Calculated properties

compound & case & method & remark & segregation energy from a substitutional site in bulk WSi2 (negative if bound) [eV] \\
\hline
Al substituting for Si at the (114)[1-10] symmetric tilt grain boundary in C11b WSi2 & substituting for Si 0.2 Å from the boundary plane, one solute atom per 0.82 nm² & r²SCAN & not checked against measurements & 0.09 \\